First-principles data

compound  symmetry  system  functional  result
Ca2Pd3AuAs4  P-4m2  neutral arsenic vacancy defect (Vac_As) (site 2 of 3), calculated in a cell of 40 atoms  r²SCAN+SOC  N(E) within ~0.4 eV of EF 0.411 states/eV per atom
ScTaCo2Bi2  Pmn2_1  (110) face, thickness t = 7.7 Å  r²SCAN+rVV10  E_vac − E_VBM 3.83 eV
SrTl3  -  (111) film, about 8 Å thick, with Ba for the outermost Sr  HSE06  calculated band gap 0.00 eV
GaAl6NP6  Cm  C substituting for P (site 5 of 6), 1 in 18  PBEsol  calculated largest gap near EF 0.849 eV; calculated ε(lowest unoccupied) − ε(highest occupied) 0.000 eV